crystal  method  remark  result
InSe (0001) [P6_3/mmc] covered by Ti2O3 (0001) [R-3c]  r2SCAN+rVV10 with HSE06 band edges  this method failed a lab check: a barrier's change between two metals on one substrate  electron Schottky barrier -0.18 eV; hole Schottky barrier 1.30 eV
CuBr (100) [F-43m]/ZnSe (100) [F-43m] heterojunction, fit 2  r2SCAN+rVV10 with dielectric-dependent hybrid r2SCAN band edges  not checked against measurements  ΔEv (film relative to the substrate) 0.71 eV; ΔEc (film relative to the substrate) 0.64 eV